DFT results

With r2SCAN, we obtain for HfMo2Nb (Fm-3m) an interband ε2 (3 eV) of 21 and an interband ε2 (5 eV) of 16.